Simulation summary

Within PBEsol ΔSCF on HSE06 geometries, a Si atom (bonded to 4 Si at 2.35 to 2.44 Å; 1.0 Å into the Si from the interface) in a stack of SiO2/Si(110) (model 2) (remark: atoms' shifts narrowly missed their lab check; one small model of the interface; the frozen core made Si's shifts 12% too large in test molecules) is found to have a ΔEB(Si 2p) referenced to the average line position inside the silicon of 0.12 eV, a ΔEB(Si 2p, initial state) relative to the Si interior mean of 0.02 eV and a Si 2p final-state shift vs. the mean BE inside the Si layer of 0.10 eV.